Simulation summary

H at the Σ5 (210)[001] symmetric tilt grain boundary in fcc Au, one solute atom per 0.76 nm² by r2SCAN (remark: not checked against measurements) → surface segregation energy from an interstitial site in bulk Au, solute at its most stable site on either fracture surface (negative if bound) -0.94 eV